DFT results

| compound | symmetry | system | functional | ⟨d_NN⟩ [Å] | minimum distance from In to its nearest neighbors [Å] | first-shell In bond distance (max.) [Å] |
|---|---|---|---|---|---|---|
| ordered Al0.75In0.25N | Pm-3m | -3% uniaxial strain along [110], other dimensions held | LDA | 2.080 | 2.080 | 2.112 |